| Compound | Symmetry | Case | Method | Se–Hf nearest-neighbour bond length for charge 0 [angstrom] | off-center displacement of Se (charge state 0) [angstrom] |
|---|---|---|---|---|---|
| ordered Hf₀.₅Zr₀.₅O₂ | #2 | substitutional Se on the O site, at the 2i position of the ordered alloy, a site surrounded by 1 Hf, 2 Zr and 1 O atoms at 2.20 Å on average | r²SCAN | 2.45 | 0.83 |